{"formula": "hafnium zirconate (HfZrO4)", "sg": "P21/c", "xc": "DFT (PBE)", "calculated direct band gap [eV]": 3.704}
{"formula": "Li2Zn2GaSb", "sg": "Pm", "case": "-2.4% isotropic strain within the (001) plane", "xc": "r2SCAN+rVV10", "density of states within about 0.4 eV of the Fermi energy [states/eV per atom]": 0.142}
{"formula": "WMo7N8", "sg": "P2/m", "case": "+1% isotropic strain within the (100) plane", "xc": "DFT (PBE)", "unit cell dimension a [angstrom]": 4.922, "b-axis lattice constant [angstrom]": 2.886, "unit-cell parameter c [angstrom]": 11.53, "theoretical density [g/cm³]": 9.816, "average nearest-neighbour interatomic distance [angstrom]": 2.185, "minimum first-shell distance around Mo [angstrom]": 2.179}
{"formula": "D03 TaW3", "xc": "DFT (PBE)", "E_f [eV atom⁻¹]": -0.09}
{"formula": "CdSnO2", "sg": "I4mm", "xc": "DFT (PBE)", "calculated direct band gap [eV]": 0.927}
{"formula": "Sc2BN3", "sg": "P4/mmm", "xc": "DFT-LDA", "calculated energy gap [eV]": 0.00}
{"formula": "Al2NP", "sg": "P-6m2", "xc": "PBE+D3(BJ)", "E_f [eV atom⁻¹]": 0.04}
{"formula": "TaWMo2Ge4Si4", "sg": "Imm2", "case": "at 5 GPa", "xc": "DFT (PBE)", "calculated energy gap [eV]": 0.00}
{"formula": "HfPtSi", "sg": "F-43m", "xc": "DFT-LDA", "E_f [eV atom⁻¹]": -1.06}
{"formula": "Al2Ga2P3As", "sg": "Pm", "case": "under 0.5 GPa pressure", "xc": "GFN1-xTB (tight binding)", "volume per atom [Å³ per atom]": 21.9}
{"formula": "In3GaSe3S", "case": "atomically thin sheet", "xc": "DFT (PBE)", "electron affinity χ [eV]": 4.12}
{"formula": "cesium lead iodide dibromide (CsPbIBr2)", "sg": "P4/mmm", "xc": "PBE+D3", "E_f [eV atom⁻¹]": -1.62}
{"formula": "Ti3SeS2", "sg": "P-6m2", "case": "under uniaxial strain of +1% in the [0001] direction, other dimensions fixed", "xc": "GFN1-xTB (tight binding)", "density of states within about 0.2 eV of the Fermi energy [states/eV per atom]": 2.577, "strain energy E_s [meV/atom]": 1.341, "stress along the uniaxial loading direction (positive for tension) [GPa]": 1.758}
{"formula": "TaNbC2", "sg": "P-6m2", "case": "-2.4% biaxial strain in the (0001) plane, other dimensions held", "xc": "DFT (PBEsol)", "calculated energy gap [eV]": 0.00}
{"formula": "hexagonal tungsten monocarbide", "sg": "P-6m2", "xc": "PET-MAD-S 1.6 (machine-learned potential)", "remark": "without LO-TO splitting", "highest phonon wavenumber at q = 0 (without LO–TO splitting) [cm-1]": 591}
{"formula": "aluminium nitride (AlN)", "sg": "P63/mmc", "case": "initial structure: NiAs type", "xc": "DFT (PBE)", "E_f [eV atom⁻¹]": -1.09, "measured": "AlN (hexagonal, P63mc): formation enthalpy -318 kJ/mol (298 K)"}